First-principles data

Task: estimate the LAK on r²SCAN geometries result for an O atom (bonded to 1 In, 1 Ga and 1 Zn; 2.68 Å from the defect) at an O vacancy (charge +2; the missing O was bonded to 1 In, 2 Ga and 1 Zn; nearest metals Ga at 2.1 Å, Ga at 2.2 Å, In at 2.5 Å, Zn at 2.8 Å and Ga at 3.7 Å) in InGaZnO4 (amorphous, low density, 5.53 g/cm³) (remark: such values missed their lab check; a learned potential made the glass).
Answer: C_Q(¹⁷O) 4.04 MHz